Compound  Case  Method  Remark  Result
vacancy-compensated Ba-doped Pca2₁ Hf$_{0.5}$Zr$_{0.5}$O$_{2}$, Ba on 6.25% of cation sites and vacancies on 3.12% of O sites  unstressed, one Hf$_{15}$Zr$_{15}$Ba$_{2}$O$_{62}$ SQS, +P to −P along the lowest unconstrained path located, 32 f.u. switched  r2SCAN meta-GGA  not checked against measurements; the path passes a structure below both polar states  ΔE$_{sw}$ (switching barrier) 27.3 meV per formula unit
a-InGaO (In:Ga = 3:1)  O atom (bonded to 2 In and 1 Ga; 3.58 Å from the defect) at interstitial H (charge -1; as a hydroxyl; nearest metals Ga at 2.4 Å, Ga at 2.5 Å, In at 2.7 Å, Ga at 2.8 Å and In at 3.0 Å)  HSE06 on r2SCAN geometries  such values missed their lab check; a learned potential made the glass; it may ionize in a larger cell; metals trap two of the electrons, and in HSE06 such forms are almost never as stable as charge +1; includes a lasting rearrangement of the glass  ¹⁷O QCC (C_Q) 3.75 MHz
amorphous HfO$_{2}$ with 6.7 OH/nm²  HfI4 adsorbed on a full inhibitor layer of butanethiol (bound by BuSH + OH* → C4H9S* + H2O; 3.3 per nm²), simulation cell cross-section 1.19 nm²  transition-state theory on r2SCAN+rVV10  not checked against measurements; one patch of a glass that a learned potential made; with estimated vibrations  Arrhenius E$_{a}$ for molecular desorption at 250 °C 1.25 eV; log10 of the attempt frequency for molecular desorption in s⁻¹ at 250 °C 18.9; log10[k$_{des}$,mol (s⁻¹)] at 150 °C 4.0; log10[k$_{des}$,mol (s⁻¹)] at 250 °C 6.9; log10[k$_{des}$,mol (s⁻¹)] at 350 °C 8.8
low-density a-InGaZnO$_{4}$ (ρ = 5.53 g/cm³)  O atom (bonded to 3 Ga at 1.80 to 1.95 Å), sample 7, generated by quenching, no defect introduced  LAK on r2SCAN geometries  such values missed their lab check; a learned potential made the glass  ¹⁷O QCC (C_Q) 4.32 MHz
m-ZrO$_{2}$ (110) slab in vacuum (P21/c, 8 cation layers)  surface excess of 1 O per 39 Å² on each side, as peroxo species  HSE06 on r2SCAN+rVV10 geometries  not checked against measurements; the k-mesh can miss a band edge  χ (bulk CBM, two-surface average) 2.03 eV
reaction ring-C6* → chain-C6* on Al/Ni-terminated NiAl(110)  chain-C6: a chain of bare carbon atoms, ring-C6: a ring of bare carbon atoms  optB88-vdW//rev-vdW-DF2  the same calculation in rev-vdW-DF2 missed its lab check  activation energy from the adsorbed reactant 0.75 eV
clean TiN(100) surface  (2,4-dimethylpentadienyl)(ethylcyclopentadienyl)ruthenium adsorbed on a full inhibitor layer of 3-hexyne (bound by hexyne → C6H9* + ½ H2; 2.8 per nm²), less one molecule per cell,, simulation cell cross-section 1.78 nm²  r2SCAN+rVV10  not checked against measurements; its electronic state is in doubt  adsorption energy of the intact molecule, negative when bound -1.00 eV
the gas-phase dissociation Nb(SH)3⁺ → Nb(SH)2 + SH⁺  -  ωB97M-V//ωB97X-D3(BJ)  not checked against measurements  fragmentation energy at 0 K 6.44 eV